Calculations on layered perovskite La2Ti2O7 in P21, no. 4 (temperature: 300) with Boltzmann equation in the hybrid HSE06 yield an average lattice thermal conductivity at 300 K from the Boltzmann transport equation (HSE06) of 1.78 W/m·K, a smallest eigenvalue of κ_lat (HSE06, phonon BTE, T = 300 K) of 1.05 W/m·K, a κph anisotropy ratio (max/min, 300 K, HSE06-BTE) of 2.18, a mean fractional phonon linewidth ⟨Γ/ω⟩ at T = 300 K from HSE06 of 3.6 % and a fraction of the lattice thermal conductivity due to wave-like tunneling at 300 K with the HSE06 hybrid functional of 48 %.
With r²SCAN, for the best-conducting or the mean polarisation, we obtain for FeCo5Ga4 intermetallic in P4/mmm, no. 123 (remark: above a zero of ε1 at 1.05 eV that is too damped to count) a lowest plasmon energy (best-conducting or mean polarization) of 18.01 eV.